MgLaLuSiO6 (space group R3, no. 146)
functional: DFT (LDA)
remark: doubtful: it includes the strain energy of another functional's geometry
E_f: -3.47 eV per atom

ordered Sc0.8Ga0.2N (space group Immm, no. 71)
functional: SevenNet-0 (machine-learned potential)
incompressibility: 206 GPa

ordered In0.8Al0.2N (space group R3m, no. 160)
functional: hybrid DFT (HSE06)
mass per unit volume: 6.401 g/cm3
average nearest-neighbour interatomic distance: 2.069 angstrom
cell length a: 3.436 angstrom
c: 42.35 angstrom
⟨d⟩ from the N site to its 4 NNs: 2.110 angstrom

K2Rb2SeTe (space group R3m)
functional: DFT (r2SCAN)
average volume per atom: 44.8 Å^3/atom

ordered Rb0.5K0.5PbSb (space group P4mm, no. 99)
functional: DFT-PBEsol
average volume per atom: 38.9 Å^3/atom

CdIn4P4Se (space group R3m, no. 160)
functional: DFT-PBEsol
incompressibility: 64 GPa

HfTiCN (space group Pmn2_1, no. 31)
functional: DFT (r2SCAN)
mass per unit volume: 9.080 g/cm3
average nearest-neighbour interatomic distance: 2.218 angstrom
cell length a: 3.136 angstrom
unit-cell edge length b: 5.423 angstrom
c: 5.429 angstrom
⟨d⟩ from the Ti site to its 6 NNs: 2.256 angstrom

K2MnCl4Br2 (space group I4/mmm, no. 139)
functional: DFT (r2SCAN)
electron band mass: 0.69 m₀

Sc3RhAl3Sn2 (space group P-62m)
functional: hybrid DFT (HSE06)
remark: doubtful: it includes the strain energy of another functional's geometry
E_f: -0.83 eV per atom

Y2CS (space group R3m), -2.25% biaxial strain in the (11-20) plane
functional: PET-OMAD-S (machine-learned potential)
average volume per atom: 17.9 Å^3/atom

CsCl-type RhIn (space group Pm-3m, no. 221), -0.8% biaxial strain in the (110) plane
functional: WC
calculated electronic band gap: 0.00 eV

BaCuGe3 (space group I4mm)
functional: r2SCAN+SOC
average volume per atom: 21.2 Å^3/atom